Within r2SCAN, Y₃InO₆ (R3̄) is found to have an incompressibility of 153 GPa. Within r2SCAN, Sc₃AuN (Imma) is found to have an incompressibility of 129 GPa. Within HSE06, Ba₃Dy₂O₆ (I4/mmm) (remark: 4f levels left out) is found to have a calculated smallest direct band-gap energy Eg,dir of 4.07 eV and a calculated band gap including spin-orbit coupling of 4.08 eV. Within an estimate of Eu²⁺'s light (r2SCAN+U ΔSCF and a learned potential's force constants, scaled to measurement), lanthanum calcium oxyborate (Cm) is found to have an estimated Eem(Eu²⁺, 5d → 4f) of 1.70 eV. LiBeP (P4/nmm) was studied in RPA on RPBE's orbitals, for r2SCAN's lowest face, where its E_surf (RPA) equals 0.52 J/m2. Ga₅SnSb₃Te (P1) was studied in the study of doping limits (r2SCAN+rVV10, against HSE06's band edges), where its p-type doping limit above the VBM equals 0.00 eV and its EC − EF at the n-type doping limit equals 0.47 eV. The (011̄8) surface of Mn₂Pd₄InSb (R3̄m) was studied in r2SCAN, where its work function equals 4.5 eV. MnSi₁₇N₂₄ (Pm) was studied in r2SCAN, where its formation energy from the elements equals -1.2 eV atom⁻¹.